Calculations on the C12H8FeN10 (001) surface [C2/m] (top layer H, then N, from the bulk band edges) with r2SCAN+rVV10 yield an E_vac − E_VBM of 4.7 eV.
Calculations on the (001) facet of Zr2(PO4)2(SeO4) [Cc] (top layer O, then Zr, from the bulk band edges) with r²SCAN yield an E_vac − E_VBM of 8.2 eV.
Calculations on the SrCo2(AsO4)2 (001) surface [P-1] (top layer Sr, then 2 O, from the bulk band edges) with r2SCAN+U yield an E_vac − E_VBM of 4.9 eV.
With HSE, we obtain for the tetragonal In2S3 (001) surface (top layer 2 S, then 2 In, 2 S and In, from the bulk band edges) an E_vac − E_VBM of 6.7 eV.
Calculations on the (110) surface of Ca3MgTe4 [P4/mmm] (ending in Ca3MgTe4 over Ca3MgTe4, from the bulk band edges) with r2SCAN+rVV10 yield an E_vac − E_VBM of 4.7 eV.
Calculations on the KBiP2S6 (001) surface [P2_1] (top layer half a layer of K, then S, from the bulk band edges) with HSE yield an E_vac − E_VBM of 5.4 eV.
With r²SCAN, we obtain for the (101) surface of zircon-type ScVO4 [I41/amd] (ending in Sc over 2 O, from the bulk band edges) an E_vac − E_VBM of 6.9 eV.
With r2SCAN+rVV10, we obtain for the YAsTe (101) surface [Pnma] (top layer YTe, then Te, from the bulk band edges) an E_vac − E_VBM of 4.2 eV.
Calculations on the Sn2TeSe6 (40-1) surface [C2/m] (top layer Se, then Te, from the bulk band edges) with HSE yield an E_vac − E_VBM of 5.7 eV.
Calculations on the NdZnAsO (100) surface [P4/nmm] (top layer NdZnAsO, then NdZnAsO, from the bulk band edges) with HSE (remark: 4f levels left out) yield an E_vac − E_VBM of 4.1 eV.
Calculations on the Ca2ScTaO6 (10-1) surface [P2_1/m] (top layer CaO2, then Ca, from the bulk band edges) with HSE yield an E_vac − E_VBM of 6.1 eV.
With r²SCAN, we obtain for the (10-2) surface of Na3AlS3 [P21/c] (ending in Na over Na and 2 S, from the bulk band edges) an E_vac − E_VBM of 4.6 eV.
With r2SCAN+U, we obtain for the Tl2Nb6VCl18 (10-11) surface [R-3] (top layer Cl, then 2 Cl, from the bulk band edges) an E_vac − E_VBM of 5.0 eV.
Calculations on the La2MgZnS5 (010) surface [Cmc2_1] (top layer S, then S, from the bulk band edges) with r²SCAN yield an E_vac − E_VBM of 6.2 eV.
Calculations on the (001) surface of Li3RhH6 [Pnma] (ending in H over half a plane of Li and 2 H, from the bulk band edges) with r²SCAN yield an E_vac − E_VBM of 5.6 eV.
With HSE, we obtain for the K2Cu(CO3)2 (010) surface [Fdd2] (top layer O, then O, half a layer of C and KO, from the bulk band edges) an E_vac − E_VBM of 7.5 eV.
With HSE, we obtain for the (001) surface of CsMn2V2O7Cl [Pma2] (ending in Mn over Cl, from the bulk band edges) an E_vac − E_VBM of 5.8 eV.
Calculations on the ZnBe3O4 (110) surface [I-42m] (top layer ZnBeO2, then O, from the bulk band edges) with r²SCAN yield an E_vac − E_VBM of 6.2 eV.
With r²SCAN, we obtain for the LaY7O12 (011) surface [I2_12_12_1] (top layer O, then LaO, from the bulk band edges) an E_vac − E_VBM of 4.8 eV.
With HSE, we obtain for the Ca2AgFeO3Se (102) surface [P4/nmm] (top layer half a layer of O, then Fe, half a layer of O and Ca, from the bulk band edges) an E_vac − E_VBM of 4.7 eV.
With r²SCAN, we obtain for the Ag5BiO4 (010) surface [P2_1/c] (top layer half a layer of Ag, then O, from the bulk band edges) an E_vac − E_VBM of 4.8 eV.
Calculations on the Sr2MgBiSb (010) surface [Cmc2_1] (top layer Sr, then Sb, from the bulk band edges) with HSE yield an E_vac − E_VBM of 3.3 eV.
Calculations on the Ge2SiO6 (110) surface [C2/c] (top layer O, then Ge, from the bulk band edges) with HSE yield an E_vac − E_VBM of 9.1 eV.
Calculations on the Cd2Si2As3P (110) surface [C2] (top layer half a layer of As, then Cd, from the bulk band edges) with HSE yield an E_vac − E_VBM of 4.8 eV.
With HSE, we obtain for the Sb4SiTe7 (0001) surface [P-3m1] (top layer Te, then Sb, Te and Sb, from the bulk band edges) an E_vac − E_VBM of 4.6 eV.
With HSE, we obtain for the Bi4SeS5 (001) surface [C2/m] (top layer half a layer of S, then S and Bi, from the bulk band edges) an E_vac − E_VBM of 6.2 eV.
Calculations on the Sr3ZnCoO6 (110) surface [C2/c] (top layer O, then SrZn, O, Sr and O, from the bulk band edges) with r2SCAN+U yield an E_vac − E_VBM of 4.5 eV.
Calculations on the LiSbF4 (110) surface [P2_13] (top layer F, then Li, from the bulk band edges) with r²SCAN yield an E_vac − E_VBM of 8.1 eV.
With HSE, we obtain for the (001) surface of NbS2Cl2 [C2/m] (ending in S over 2 Cl, S and 2 Nb, from the bulk band edges) an E_vac − E_VBM of 6.1 eV.
With r2SCAN+rVV10, we obtain for the TlSbTe2 (10-11) surface [R-3m] (top layer half a layer of Tl, then Te, from the bulk band edges) an E_vac − E_VBM of 4.3 eV.
Calculations on the (001) surface of Cd2GeSiAs4 [I-4] (ending in half a plane of As over CdGe, from the bulk band edges) with r2SCAN+rVV10 yield an E_vac − E_VBM of 5.2 eV.
Calculations on the BaMg2Sb2 (0001) surface [P-3m1] (top layer half a layer of Ba, then Sb, from the bulk band edges) with r2SCAN+rVV10 (remark: The ionisation energy lies outside the usual range, so it may be wrong) yield an E_vac − E_VBM of 1.7 eV.